We ran GGA-PBE on ZnPbSeTe (R3m) (on the lattice of PbCdSeTe) (remark: doubtful) and found that its electronic DOS in a window of about ±0.2 eV centered on the Fermi energy is 0.038 states/eV per atom. When Hg₂ScSbO₆ (Fm3̄m) (on the lattice of ScCd2SbO6) is calculated with GGA-PBE (remark: doubtful), the electronic DOS in a window of about ±0.2 eV centered on the Fermi energy is 0.207 states/eV per atom. When ReNbS₂Se₂ (P6̄m2) is calculated with GGA-PBEsol, the electronic DOS in a window of about ±0.2 eV centered on the Fermi energy is 0.666 states/eV per atom, the spin polarization near E_F is 18.66 % and the maximum site-projected spin moment is 0.375 μ_B. When CSi₉ (R3m) is calculated with GGA-PBE, the electronic DOS in a window of about ±0.2 eV centered on the Fermi energy is 0.049 states/eV per atom. When body-centered cubic Nb is calculated with LDA, the electronic DOS in a window of about ±0.2 eV centered on the Fermi energy is 1.439 states/eV per atom, the ⟨v_F⟩ is 5.883 10⁵ m/s, the Voigt–Reuss–Hill shear modulus is 30.00 GPa, the Young's modulus (Voigt–Reuss–Hill average) is 85.65 GPa, the stiffness matrix element C11 is 283.8 GPa and the stiffness matrix element C12 is 152.5 GPa. As measured, it has a shear modulus of 37.5 GPa (bcc, polycrystal, 298 K, commercial purity), a Young's modulus of 103 GPa (wire), a C11 of 253 GPa (bcc) and a C12 of 129 GPa (bcc). We ran RPBE on HfPbAu₂O₄ (P3̄m1) (remark: doubtful) and found that its electronic DOS in a window of about ±0.2 eV centered on the Fermi energy is 0.174 states/eV per atom. We ran GGA-PBEsol on LuYP₄C₄ (P4/m) and found that its electronic DOS in a window of about ±0.2 eV centered on the Fermi energy is 0.395 states/eV per atom. When Sn₂Mn₃Ti₃ (P6̄m2) (+1% uniaxial strain along [0001]) is calculated with SCAN (remark: doubtful), the electronic DOS in a window of about ±0.2 eV centered on the Fermi energy is 0.705 states/eV per atom, the spin polarization near E_F is -54.52 % and the maximum site-projected spin moment is 3.524 μ_B. When a nanosheet of SnMo₂WTe₈ (+2.25% uniaxial strain in its plane, at right angles to a shortest lattice vector, other dimensions held) is calculated with rev-vdW-DF2, the electronic DOS in a window of about ±0.2 eV centered on the Fermi energy is 0.512 states/eV per atom. When WNbGeSi₃ (Amm2) (+3.6% biaxial strain in the (100) plane) is calculated with PW91, the electronic DOS in a window of about ±0.2 eV centered on the Fermi energy is 0.289 states/eV per atom. We ran r²SCAN on Na₃SbAs₂Cl₂ (Fmm2) (at 1.5 GPa) and found that its electronic DOS in a window of about ±0.2 eV centered on the Fermi energy is 0.322 states/eV per atom. We ran SCAN on WC-type NbN and found that its electronic DOS in a window of about ±0.2 eV centered on the Fermi energy is 0.092 states/eV per atom. We ran GGA-PBEsol on Fe₄HfY (F4̄3m) (spins ferromagnetic) and found that its electronic DOS in a window of about ±0.2 eV centered on the Fermi energy is 0.729 states/eV per atom, its spin polarization near E_F is 13.94 % and its maximum site-projected spin moment is 1.761 μ_B. We ran GGA-PBE on LaY2 (P-6m2) (-1.2% uniaxial strain along [11-20]) and found that its electronic DOS in a window of about ±0.2 eV centered on the Fermi energy is 1.893 states/eV per atom, its strain energy is 0.789 meV atom⁻¹ and its longitudinal stress in uniaxial tension (+) or compression (−) is -0.596 GPa. When Ge₂Al₂Te₅ (P3̄m1) (+2.4% biaxial strain in the (0001) plane) is calculated with LDA (remark: doubtful), the electronic DOS in a window of about ±0.2 eV centered on the Fermi energy is 0.140 states/eV per atom. When VLaO₃ (R3̄c) is calculated with rSCAN, the electronic DOS in a window of about ±0.2 eV centered on the Fermi energy is 0.561 states/eV per atom, the spin polarization near E_F is 100 % and the maximum site-projected spin moment is 1.759 μ_B. Experiment gives VLaO3 (phase not stated) an ordered moment of 1.3 μB (for V, C-type antiferromagnetic phase, approximate). We ran GGA-PBE on Nb4WC5 (R-3m) (on the lattice of Zr4WC5) and found that its electronic DOS in a window of about ±0.2 eV centered on the Fermi energy is 0.501 states/eV per atom. We ran GGA-PBEsol on rock salt SnSb and found that its electronic DOS in a window of about ±0.2 eV centered on the Fermi energy is 0.443 states/eV per atom, its ⟨v_F⟩ is 13.60 10⁵ m/s, its Voigt–Reuss–Hill shear modulus is 28.48 GPa, its Young's modulus (Voigt–Reuss–Hill average) is 73.66 GPa, its stiffness matrix element C11 is 142.3 GPa and its stiffness matrix element C12 is 18.01 GPa. When ZrNbSrBaO₆ (Pmmm) is calculated with r²SCAN, the electronic DOS in a window of about ±0.2 eV centered on the Fermi energy is 0.258 states/eV per atom. When Cd₄CuAs₃ (P6̄m2) is calculated with PBE+D3(BJ), the electronic DOS in a window of about ±0.2 eV centered on the Fermi energy is 0.316 states/eV per atom. We ran r²SCAN+rVV10 on Nb₂TaCN₂ (P3m1) (+1.5% biaxial strain in the (0001) plane) and found that its electronic DOS in a window of about ±0.2 eV centered on the Fermi energy is 0.395 states/eV per atom. When Pt₃CoGeSi₃ (Pm) is calculated with WC, the electronic DOS in a window of about ±0.2 eV centered on the Fermi energy is 0.304 states/eV per atom. We ran PBE+SOC on B2 InRh and found that its electronic DOS in a window of about ±0.2 eV centered on the Fermi energy is 0.573 states/eV per atom and its ⟨v_F⟩ is 3.763 10⁵ m/s. We ran GGA-PBEsol on Cr₂NbSi₆ (C222) (-2% biaxial strain in the (001) plane) and found that its electronic DOS in a window of about ±0.2 eV centered on the Fermi energy is 0.466 states/eV per atom, its strain energy is 14.30 meV atom⁻¹ and its mean biaxial stress (tension positive) is -9.333 GPa. When a nanosheet of ZrTe₂ (+1.5% biaxial strain in its plane) is calculated with GGA-PBEsol, the electronic DOS in a window of about ±0.2 eV centered on the Fermi energy is 0.308 states/eV per atom and the average in-plane stress σ_2D (+ tensile, − compressive) is 0.732 N/m. When NaS₂ (P3̄m1) is calculated with vdW-DF-C09, the electronic DOS in a window of about ±0.2 eV centered on the Fermi energy is 0.785 states/eV per atom and the ⟨v_F⟩ is 3.655 10⁵ m/s. We ran LDA on MoTaSSe₃ (P3m1) (+1% biaxial strain in the (0001) plane) and found that its electronic DOS in a window of about ±0.2 eV centered on the Fermi energy is 0.453 states/eV per atom. When Hf3Ru2CoAs3 (Amm2) (+0.75% biaxial strain in the (001) plane) is calculated with GGA-PBE, the electronic DOS in a window of about ±0.2 eV centered on the Fermi energy is 0.500 states/eV per atom, the strain energy is 1.529 meV atom⁻¹ and the mean biaxial stress (tension positive) is 2.322 GPa. We ran rSCAN on rock salt NbC (Fm3̄m) and found that its electronic DOS in a window of about ±0.2 eV centered on the Fermi energy is 0.351 states/eV per atom and its ⟨v_F⟩ is 8.480 10⁵ m/s. When Mo₄V (Fmmm) is calculated with GGA-PBE, the electronic DOS in a window of about ±0.2 eV centered on the Fermi energy is 0.555 states/eV per atom. When YLuAsBi (R3m) is calculated with GGA-PBE, the electronic DOS in a window of about ±0.2 eV centered on the Fermi energy is 0.182 states/eV per atom and the ⟨v_F⟩ is 6.642 10⁵ m/s. We ran r²SCAN+rVV10 on ReMoC₂Te₂ (P2/m) and found that its electronic DOS in a window of about ±0.2 eV centered on the Fermi energy is 0.449 states/eV per atom.